We ran HSE06 ΔSCF on r2SCAN geometries on the Mg_Zr-Hf_Zr associate in monoclinic ZrO2 (charge 0, atom: Hf with 7 O at 2.05 to 2.26 Å, part of the defect) (remark: such values missed their lab check, which had only other elements; the frozen core may make Hf's shifts 10 to 20% too large) and found that its Hf 4f binding energy minus that of hafnium substituting for zirconium in charge state 0 is -0.15 eV.